Simulation summary

Task: estimate the LAK result for LiFeAs [P4/nmm, tetragonal] (uniaxially strained by +0.5% along [001]).
Answer: magnetic moment per atom 0.77 μ_B/atom

Task: estimate the DFT-PBEsol result for ordered Ba0.5Ca0.5Si2 [P2/m, monoclinic].
Answer: volume 23.0 A^3/atom

Q: What does DFT-PBEsol give for rutile SnO2 [P4_2/mnm, tetragonal] (+2.4% (110) biaxial strain)?
A: The E_strain is 20.43 meV/atom and the mean in-plane normal stress in the tension-positive convention is 10.93 GPa.

Q: What does r2SCAN0 give for ordered WS1.25Se0.75 [Pm, monoclinic] (ordering with Pm symmetry, 25% of pairs unlike)?
A: The calculated energy band gap is 2.07 eV.